{"compound": "HgBeSe2", "space_group": "Pna21", "system": "vacancy on the Hg sublattice (V_Hg), in the growth that favours it most", "method": "r2SCAN with HSE06 band edges", "remark": "further charges may be stable", "formation energy at the VBM for charge state +2 [eV]": 1.09, "formation energy at the VBM for charge state 0 [eV]": 1.73, "formation energy at the VBM for charge state -1 [eV]": 2.14, "formation energy at the VBM for charge state -2 [eV]": 2.82}
{"compound": "yttrium oxide fluoride", "space_group": "Pnma", "system": "H interstitial (H_i)", "method": "DD-RSH-CAM", "(1-/1+) charge transition level above the VBM [eV]": 5.16, "(1-/1+) charge transition level below the CBM [eV]": 3.34}